Computed values

| Compound | Method | Remark | Energy change of the surface reaction, each species adsorbed on its own [eV] |
|---|---|---|---|
| reaction Sc(CH3CH(CH2)CH3)Cp2* → ScCp2* + CH3CH(CH2)CH3* on Al/Sc-terminated Al3Sc(111) | r2SCAN+rVV10//rev-vdW-DF2 | this method puts whole depositions too far uphill; a pose with a barely broken bond is lower | -0.67 |